r²SCAN predicts that a neutral V_Pt center (site 2 of 6) in Ag2 Pt3 (P1) (supercell of 30 atoms) has an electronic density of states near the Fermi level (within about 0.4 eV) of 0.778 states/eV per atom. MACE-MPA-0 (machine-learned potential) gives Hf2Zr2S3O3 (Cm) a formation energy from the elements of -2.28 eV/atom. r²SCAN predicts that Si substituting for Ga (next to 6 Ga, 3 Rh, 4 Ru and 1 Sc) in ScRu2RhGa4 (R-3m) (1 in 16) has an electronic density of states near the Fermi level (within about 0.4 eV) of 0.322 states/eV per atom. HSE gives an isolated sheet of Br1 F2 Ge1 Tl1 (P2₁/m) (2 layers thick) (remark: doubtful: the cell may not be fully relaxed) a calculated electronic band gap of 3.33 eV. HSE predicts that C2 Sb1 Si1 Ti4 (P6̄m2) has an electronic density of states near the Fermi level (within about 0.2 eV) of 0.405 states/eV per atom. r²SCAN+D3(BJ) predicts that a Mg_Bi center in eulytine (Bi₄Si₃O₁₂) (substitution level 1/8) has a cell spin magnetic moment of 1 μ_B and a largest on-site spin moment of 0.050 μ_B. GGA-PBEsol predicts that a neutral Ti vacancy in TiMnRhSn (F-43m) (32-atom cell) has an average outward relaxation of the first-neighbor shell around the defect of 0.008 Å and a largest atomic shift in the host crystal of 0.044 Å. GGA-PBEsol gives the (110) facet of Au3 Mg2 Ti1 (P4/mmm) (6.7-Å-thick slab) (remark: doubtful) a spin polarization ratio near the Fermi energy of -3.31 %. HISS gives Li substituting for Ag in SrAu2Ag2 (I4/mmm) (1 in 10) an electronic density of states near the Fermi level (within about 0.4 eV) of 0.282 states/eV per atom. r²SCAN gives a neutral V_As center (site 1 of 5) in ordered GaP₀.₃₇₅As₀.₆₂₅ (R3m) (supercell of 48 atoms) a calculated energy gap between occupied and unoccupied states of 0.000 eV. r²SCAN gives a neutral V_Ir center (site 1 of 3) in Ir5 Ti6 W1 (Cmmm) (supercell of 36 atoms) an electronic density of states near the Fermi level (within about 0.4 eV) of 0.648 states/eV per atom. SOGGA predicts that Bi2 Ca1 Sn2 (R3̄m) has an electronic density of states near the Fermi level (within about 0.2 eV) of 0.115 states/eV per atom. r²SCAN predicts that the (100) facet of La6 Ru1 Te5 (C2/m) (11.0-Å-thick slab) has an electronic density of states near the Fermi level (within about 0.2 eV) of 0.700 states/eV per atom. vdW-DF-cx predicts that a Ge_P center in Ba1 Fe2 O8 P2 (R3̄) (substitution level 1/8) has a cell spin magnetic moment of 33 μ_B and a largest on-site spin moment of 3.630 μ_B. r²SCAN+D3(BJ) predicts that the (100) surface of Mg3ZnO4 (Imm2) (5.2 Å film) has a conduction band minimum below the vacuum level of 2.46 eV. rMS-RPBEl gives the (110) surface of Cu7Al3 (C2/m) (14.3 Å film) (remark: doubtful: the cells may differ in a second way, such as a distortion that only some of them made, so their differences needn't come from the stated change) an electron work function of 4.47 eV. r²SCAN+D3(BJ)-ATM predicts that an isolated sheet of Cl2 Nb1 Se2 (P1̄) (thickness 1 layer) has a cleavage energy of 0.21 J/m2. GGA-PBEsol predicts that a neutral V_Ge center (site 1 of 3) in Ge3 Si10 Sn1 (Cm) (relative to the pure elements, supercell of 28 atoms) (remark: doubtful) has a defect formation enthalpy ΔH_f of 3.03 eV. PET-OMat-S (machine-learned potential) predicts that a neutral S-on-Se antisite in Y8CSe3S4 (R-3m) (32-atom cell, from the pure elements) has a defect formation enthalpy ΔH_f of -0.51 eV. r²SCAN+D3(BJ) gives Hf1 Se6 Sn1 Ta1 (Cm) an electronic density of states near the Fermi level (within about 0.2 eV) of 0.235 states/eV per atom. HSE gives the (100) surface of IrZn8 (I4/mmm) (12.2 Å film) a calculated electronic band gap of 0.00 eV. GGA-PBEsol gives the (100) facet of B1 Cu1 Hg2 S4 (I4̄) (10.9-Å-thick slab) a surface formation energy of 0.63 J/m2. MS1 gives a neutral V_Hg center in Cs1 Hg1 Na1 Te2 (I4̄m2) (relative to the pure elements, supercell of 45 atoms) (remark: doubtful: it includes the strain energy of another functional's geometry) a defect formation enthalpy ΔH_f of 1.98 eV. r²SCAN gives Cu1 Ru3 Ti4 (Pmmm) an electronic density of states near the Fermi level (within about 0.4 eV) of 0.581 states/eV per atom. GGA-PBEsol predicts that the (010) facet of In1 N3 Sc1 Y1 (Pmmn) (11.8-Å-thick slab) has an ionisation energy of 3.91 eV. LDA predicts that a neutral V_C center in C2 Cr1 O6 Rb1 (R3̄) (supercell of 40 atoms) has a cell spin magnetic moment of 8 μ_B and a largest on-site spin moment of 2.990 μ_B. r²SCAN gives a S_Se center in ordered Ta₀.₅Nb₀.₅Se₄ (P422) (x_S = 6.25%) a doped-site bond distance d_avg, averaged over the 3 nearest neighbours of 2.514 Å. r²SCAN gives ordered Ni₂Ge₀.₅Si₀.₅ (Pmn2₁) an electronic density of states near the Fermi level (within about 0.4 eV) of 0.415 states/eV per atom. GGA-PBEsol gives an Au_Pd center in Pd1 Rh2 (P3̄m1) (substitution level 1/9) a substitutional energy of 0.21 eV. DD-PBE0 gives a Pb_B center in cubic BN (substitution level 1/27) a calculated largest E_g near the Fermi energy of 3.834 eV, a calculated energy gap between occupied and unoccupied states of 1.141 eV, a cell spin magnetic moment of 0.999 μ_B and a largest on-site spin moment of 0.171 μ_B. In experiments on undoped BN (β, F-43m), the band gap is 6.27 eV (indirect). GGA-PBEsol predicts that the (100) facet of Ge2 Mn2 Yb1 (I4/mmm) (5.8-Å-thick slab) has a surface formation energy of 1.82 J/m2. HSE12 predicts that a film, in (110) orientation, of Bi1 Ca1 Pd1 (around 7 Å in thickness) has an electron work function of 3.62 eV.